Simulation summary

Compound & System & Method & Remark & Areal density of N(film)–Ir(electrode) contacts [per nm²] & Minimum d(N–Ir) across the interface (film N, electrode Ir) [Å] & Mean contact distance d(N_film–Ir_electrode) [Å] & Areal density of Ga(film)–Ir(electrode) contacts [per nm²] & Minimum d(Ga–Ir) across the interface (film Ga, electrode Ir) [Å] & Mean contact distance d(Ga_film–Ir_electrode) [Å] \\
\hline
wurtzite GaN(0001) capacitor with short-circuited Ir(111) electrodes & 8 cation planes thick, fcc Ir strained to fit the film, abrupt single-domain model, at the interface that the polarization points away from & r2SCAN+rVV10 & not checked against measurements & 11.4 & 2.15 & 2.15 & 19.0 & 2.71 & 3.06 \\